Simulation summary

At the HSE06 + transition-state theory with r2SCAN prefactors level, H at an interstitial site in amorphous In-Ga-Zn oxide (In:Ga:Zn = 1:3:6 at. ratio) (independent structural model 1 with 154 atoms) (remark: a learned potential made the glass; the activation energy is too high, to judge by measurements) shows a log10 of the Arrhenius prefactor of the diffusivity in cm²/s for charge +1 between 100 and 400 °C of -1.6.
According to r2SCAN (VASP), Te replacing Ag at the coherent twin interface with (111) twin plane in metallic silver (space group No. 225) has a tellurium Bader net charge at the nearest site to the fault plane of -0.2 e, a d<sub>min</sub>(Te–Ag) at the site closest to the fault plane of 2.976 Å, an off-center displacement of Te at the site closest to the fault plane of 0.00 Å, a QTAIM charge of Te at a site remote from the fault of -0.2 e, a shortest nearest-neighbour distance d(Te–Ag) at a site remote from the fault of 2.974 Å and a distance of the Te atom from its ideal site in the bulk-like region far from the fault of 0.00 Å.
According to r2SCAN meta-GGA, a Si dangling bond (backed by two N and one O) with the Si replaced by B, near the Si<sub>2</sub>N<sub>2</sub>O/Si(001) interface (3.5 Å deep in a-Si<sub>2</sub>N<sub>2</sub>O, measured from interface 1) (remark: one site in one model; not checked against measurements) has a passivation reaction energy (negative if exothermic) exchanging atoms with α-rhombohedral B and Si (Fermi level at mid-gap of Si) of -0.83 eV.
According to ωB97X-D3(BJ), the reaction CoCl<sub>2</sub>(g) + SiH<sub>2</sub>Cl<sub>2</sub>(g) → Co(SiHCl<sub>2</sub>)Cl(g) + HCl(g) has an activation entropy relative to infinitely separated reactants at 298 K and 1 bar, quartet path of -132.8 J/(mol K) and a zero-point term in ΔH‡ for the quartet pathway, referenced to separated reactants of -4.4 kJ/mol.
At the r2SCAN on HSE06 geometries level, a substitutional Os impurity at the Ga site in 3C-gallium monophosphide (charge 0, spin 1/2, about C3v symmetry, nucleus: P with 4 Ga at 2.36 Å, 5.88 Å from the atom with the most spin, mean of 3 alike) shows a site spin magnetisation (Voronoi-cell integration) of 0.012 electrons.
According to HSE06 hybrid DFT, a substitutional vanadium impurity at the Zn site in zincite (zinc monoxide) (charge +1, spin 1, about C3v symmetry, nucleus: O with 4 Zn at 1.97 to 2.01 Å, 3.15 Å from the atom with the most spin) has a ¹⁷O A<sub>iso</sub> of 0.02 MHz, an electron–nuclear dipolar coupling constant T for ¹⁷O (A∥ = A<sub>iso</sub> + 2T) of -0.31 MHz, an e²qQ/h for ¹⁷O of 0.14 MHz, a η<sub>Q</sub> of 0.00 and a site spin magnetisation (Voronoi-cell integration) of 0.000 electrons.
According to r2SCAN meta-GGA, a Ga atom (bonded to 4 O; 3.51 Å from the defect) at an O vacancy (charge 0; the missing O was bonded to 2 Ga and 1 Zn; nearest metals Zn at 1.3 Å, Ga at 1.6 Å, Ga at 2.8 Å, Ga at 3.2 Å and Ga at 3.5 Å) in a-GaZnO (Ga:Zn = 2:1) (remark: such values missed their lab check; a learned potential made the glass; includes a lasting rearrangement of the glass) has a C_Q (e²qQ/h) of ⁷¹Ga of 28.6 MHz and an asymmetry parameter η of the electric field gradient tensor of 0.70.
According to r2SCAN+rVV10, tetragonal (P42/nmc) HfO2 with Ba on 3.12% of the cation sites and W on 3.12% of the cation sites (stress-free, one quasi-random Hf30BaWO64 cell) (remark: this method missed its lab check; the tetragonal cell is distorted, and is tetragonal only on average) has a relative energy (polar Pca2_1 phase = 0) of 42.2 meV per formula unit.
At the r2SCAN meta-GGA level, substitutional gallium (Ga_Si) near the interface in an amorphous SiO<sub>2</sub>-on-InGaZnO<sub>4</sub> stack, both layers amorphous (at a depth of 1.3 Å in amorphous SiO<sub>2</sub> from interface 1, 4-fold coordinated by O) (remark: one site in one model; shallow levels aren't counted) shows an energetically favored charge state with the Fermi level at the top of the valence band of amorphous InGaZnO<sub>4</sub> of 0.00 e and a stable charge state with the Fermi level at the conduction band minimum of a-InGaZnO<sub>4</sub> of -1 e.
According to r2SCAN+rVV10, monoclinic (P21/c) ZrO2 with Al on 3.12% of the cation sites and H on 1.56% of the anion sites (stress-free, one quasi-random Zr31AlO63H cell) has a mean static dielectric constant at fixed strain of 19.2, a lowest principal low-frequency permittivity at constant strain, electronic plus ionic of 15.8, an intermediate principal static dielectric constant at constant strain of 20.2 and a highest principal static relative permittivity at constant strain of 21.5.
At the RPBE//rev-vdW-DF2 level, the elementary step MoO<sub>2</sub>Br<sub>2</sub>* → MoOBr<sub>2</sub>* + O* on B-covered Mo(321) with 16.2 preadsorbed B atoms per nm² (1.11 nm² surface supercell) (remark: the barrier may be too high, as the path starts above the reactants' lowest state; the surface itself rearranges; the layer rearranges into a higher form than its reference, and a lower one may exist; the search may have missed a lower arrangement of the layer; a lower path, on which other bonds change too, may exist; further bonds break past the saddle) shows an E<sub>TS</sub> relative to the gas-phase reactant of -0.50 eV and a ΔΔE_TS (covered − clean, each vs. gas phase) of 3.69 eV.
According to PBEsol on HSE06 geometries, Mg on Si's site next to S on C's site in 4H-SiC (space group P63mc) (4H polytype, charge +1, spin 1/2, on the quasi-cubic site of C and the quasi-cubic site of Si, about C1 symmetry, nucleus: Si with 4 C at 1.85 to 1.89 Å, 1.85 Å from the atom with the most spin) has a site spin magnetisation (Voronoi-cell integration) of 0.009 electrons.
At the PBEsol on r2SCAN+rVV10 geometries level, a slab model of the tetragonal ZrO<sub>2</sub> (101) surface (P42/nmc, free-standing, 6 cation layers) (indexed on a 3.6 × 3.6 × 5.2 Å cell, with 2 H2O taken up on each face, doped with 1 La for Zr and 1 interstitial H per 45 Å² cell, dopants in the second cation layer) (remark: not checked against measurements; sensitive to the arrangement of H) shows a vacuum-level offset of the doped film minus that of the undoped film (dopant-side face relative to the opposite face) of 0.06 eV.
At the HSE06 hybrid DFT level, a regular Si-Si bond near the interface of SiO2 on Si0.75Ge0.25(001) strained to Si (1.6 Å into the Si0.75Ge0.25 from interface 1, total charge 0, reaction: Si-Si + H2S → Si-SH + H-Si) (remark: one path at one site in one model; an end point may not be fully relaxed; the products have a lower arrangement; not checked against measurements) shows a final-state energy relative to the isolated neutral site and gas-phase H<sub>2</sub>S of 2.08 eV.
According to ωB97X-D3(BJ), the protonolysis reaction RuCl₂(CO)₃(g) + CH₃OH(g) → Ru(CH₃O)Cl(CO)₃(g) + HCl(g) has a reaction entropy change ΔS at 298 K and a pressure of 1 bar of -18.4 J/(mol K) and a vibrational zero-point term in Δ<sub>r</sub>H of -9.7 kJ/mol.
According to transition-state theory on r2SCAN+rVV10, the reaction O-H* + Si2Cl6 → O-Si(SiCl3)Cl2* + HCl (first ligand exchange; SiCl3 = trichlorosilyl) on chlorinated α-Al<sub>2</sub>O<sub>3</sub>(0001) (5.1 nm⁻² terminal Cl, 5.1 nm⁻² bridging OH) (1.37 nm² surface cell) (remark: this method missed its lab check on barriers) has a decadic logarithm of the unimolecular rate constant (s⁻¹) for reaction of the adsorbed complex at 300 °C of -14.5 and a decadic logarithm of the unimolecular rate constant (s⁻¹) for reaction of the adsorbed complex at 400 °C of -10.6.
At the HSE06 ΔSCF level, a Si atom (bonded to 1 F at 1.59 Å, 1 O at 1.64 Å and 2 Si at 2.33 to 2.37 Å; bonded to the added F; 0.8 Å into the Si from the interface) at a regular Si-Si bond with added 2 F (charge 0; 1.1 Å into the amorphous SiO2 from the interface) in a stack of SiO<sub>2</sub> film on the Si(001) substrate (remark: atoms' shifts narrowly missed their lab check; one small model of the interface; atoms move off their sites; the frozen core made Si's shifts 12% too large in test molecules) shows a Si 2p core-level shift relative to the mean binding energy inside defect-free Si of 2.00 eV.
At the transition-state theory with Eckart tunneling on ωB97M-V//ωB97X-D3(BJ) level, the homogeneous gas reaction in which SiCl<sub>2</sub>(CH<sub>2</sub>CH<sub>3</sub>)<sub>2</sub> and Zn(C<sub>2</sub>H<sub>5</sub>)<sub>2</sub> swap ligands to yield SiCl(CH<sub>2</sub>CH<sub>3</sub>)<sub>3</sub> and Zn(C<sub>2</sub>H<sub>5</sub>)Cl (remark: not checked against measurements) shows a log10 of the per-collision reaction probability at 100 °C in the high-pressure limit of -22.6, a log10 of the per-collision reaction probability at 200 °C in the high-pressure limit of -19.3, a log10 of the per-collision reaction probability at 300 °C in the high-pressure limit of -17.1 and a log10 of the per-collision reaction probability at 400 °C in the high-pressure limit of -15.5.
According to PBEsol on HSE06 geometries, a substitutional Ta impurity at the Hf site complexed with a H interstitial in monoclinic hafnium(IV) oxide (defect charge -1, electron spin 1/2, point symmetry ~C1) has a spin population summed over all H atoms of 0.01 electrons, a spin population summed over all Hf atoms of 0.15 electrons, a spin population summed over all O atoms of 0.27 electrons and a spin population summed over all Ta atoms of 0.57 electrons.
At the B3LYP-D4/C-PCM level, the first intermediate in the aqueous oxidation of the Ga-P bond of Ga(OH)2(H2O)-PH2 (a cluster model of GaP) by H2O2 (no further explicit waters, etchant at 1 mol/L, multistep oxidation; at this point: with the bond whole and a new group other than water on the metal) shows a Ga-P bond distance (bond to the leaving group) of 2.330 Å.
At the HSE06 on r2SCAN geometries level, an excess Sn atom in non-crystalline ZrO<sub>2</sub> (charge q = +4, average of all cells) (remark: not checked against measurements; a learned potential made the glass; a saddle is unconfirmed; a lower path may be missing) shows an energy barrier to migrate 10 Å from the most stable site of 4.75 eV.
According to HSE06 on r2SCAN geometries, AlAs (F-43m) with S on 3.12% of the As sites (6.8×10²⁰ cm⁻³) (periodic array of neutral dopants, at the undoped r2SCAN lattice, no spin-orbit coupling) (remark: not checked against measurements) has a doping-induced shift of the lowest level of the split conduction band edge of -0.142 eV, a spectral weight carried by the lowest level arising from the conduction-band-edge splitting of 30 %, a doping-induced shift of the second-lowest level of the split conduction band edge of -0.030 eV and an unfolded spectral weight of the second-lowest component of the split conduction band minimum of 67 %.
According to rev-vdW-DF2, the surface reaction SiCl<sub>2</sub>CH<sub>3</sub>_ads → CH<sub>3</sub>_ads + SiCl<sub>2</sub>_ads at the Si/Ti-terminated (0001) surface of Ti<sub>5</sub>Si<sub>3</sub> (remark: this method missed its lab check; the program warned about an electronic state) has an energy barrier for the surface reaction from the adsorbed initial state of 1.71 eV.
According to LAK on r2SCAN geometries, a Zn atom (bonded to 4 O; 3.68 Å from the defect) at an O vacancy with one H 4.0 Å away (charge -1; as H on metal; the missing O was bonded to 4 In; the metals nearest to the vacant site are In at 1.7 Å, In at 1.9 Å, In at 2.0 Å, Zn at 3.7 Å and Ga at 3.8 Å) in amorphous In-Ga-Zn oxide (In:Ga:Zn = 4:1:1) (remark: such values missed their lab check; a learned potential made the glass; metals trap two of the electrons, and in HSE06 such forms are almost never as stable as charge +1) has a nuclear quadrupole coupling constant C_Q of ⁶⁷Zn of -25.9 MHz.